First-principles data

- LuGG garnet: r2SCAN quadrupole coupling size (O) 3.32 MHz, highest NQR line (O) 0.933 MHz
- O8 Pd1 S2 Sr1 [#148]: r2SCAN quadrupole coupling size (S) 0.444 MHz, highest NQR line (S) 0.222 MHz
- Fe3 Ga1 V1 [#63]: r2SCAN quadrupole coupling size (Ga) 0.852 MHz, highest NQR line (Ga) 0.434 MHz
- C1 Mn1 Pt1 Ti2 [#123]: r2SCAN quadrupole coupling size (Mn) 72.9 MHz, highest NQR line (Mn) 21.9 MHz, field gradient Vzz (C) 0.41 ×10²¹ V/m², field gradient's asymmetry (C) 0.00
- Cl6 Cr1 K2 Li1 [#164]: r²SCAN+U+rVV10 quadrupole coupling size (Li) 0.042 MHz, highest NQR line (Li) 0.021 MHz, field gradient Vzz (Cr) -0.079 ×10²¹ V/m², field gradient's asymmetry (Cr) 0.02, quadrupole coupling size (Cr) 0.286 MHz, highest NQR line (Cr) 0.143 MHz
- Ag2 Ba1 Ca1 In2 [#164]: r2SCAN quadrupole coupling size (In) 247 MHz, highest NQR line (In) 41.1 MHz
- Ni1 Pt5 V2 [#55]: r2SCAN quadrupole coupling size (Ni) 5.30 MHz, highest NQR line (Ni) 2.77 MHz
- Fe6Ga2Al [C2/m]: r2SCAN quadrupole coupling size (Al) 7.28 MHz, highest NQR line (Al) 2.16 MHz
- PbFCl-type europium(II) fluoride bromide: r2SCAN quadrupole coupling size (Br) 20.9 MHz, highest NQR line (Br) 10.5 MHz, field gradient Vzz (F) -0.151 ×10²¹ V/m², field gradient's asymmetry (F) 0.00
- Co1 Hf1 Zn1 [#63]: r2SCAN quadrupole coupling size (Co) 13.4 MHz, highest NQR line (Co) 2.67 MHz, field gradient Vzz (Zn) 8.16 ×10²¹ V/m², field gradient's asymmetry (Zn) 0.44, quadrupole coupling size (Zn) 24.1 MHz, highest NQR line (Zn) 6.97 MHz
- GaAlBi [P21/m]: r2SCAN quadrupole coupling size (Al) 5.26 MHz, highest NQR line (Al) 1.58 MHz, field gradient Vzz (Bi) 32.2 ×10²¹ V/m², field gradient's asymmetry (Bi) 0.68, quadrupole coupling size (Bi) 328 MHz, highest NQR line (Bi) 52.6 MHz
- Ba3InAl2O8 [C2/m]: r2SCAN quadrupole coupling size (Al) 2.57 MHz, highest NQR line (Al) 0.767 MHz
- Hf6 In2 Ru1 [#189]: r2SCAN quadrupole coupling size (In) 306 MHz, highest NQR line (In) 51.0 MHz
- LiCa2Fe2N3 [C2/c]: r2SCAN quadrupole coupling size (Ca) 2.24 MHz, highest NQR line (Ca) 0.436 MHz, field gradient Vzz (Fe) 10.3 ×10²¹ V/m², field gradient's asymmetry (Fe) 0.67
- Nb1 Si6 Ta2 [#21]: r2SCAN quadrupole coupling size (Nb) 20.5 MHz, highest NQR line (Nb) 3.18 MHz
- Ca1 In2 Sb2 [#166]: r²SCAN+rVV10 quadrupole coupling size (In) 167 MHz, highest NQR line (In) 27.9 MHz, field gradient Vzz (Sb) -8.78 ×10²¹ V/m², field gradient's asymmetry (Sb) 0.00, quadrupole coupling size (Sb) 115 MHz, highest NQR line (Sb) 34.6 MHz